First-principles data

| Compound | Space group | Case | Theory | Remark | Q (V_Ni mechanism, equilibrium, Ni-rich, from the most stable site) [eV] | Q (V_Ni mechanism, equilibrium, Si-rich, from the most stable site) [eV] |
|---|---|---|---|---|---|---|
| cubic Ni3Si | Pm-3m, cubic | Pt impurity, rich limits from the elemental reference phases or the onset of spontaneous vacancy formation, neglecting secondary compound phases | RPBE on r2SCAN geometries | the same calculation in r2SCAN missed its lab check; this route is in doubt | 2.32 | 1.75 |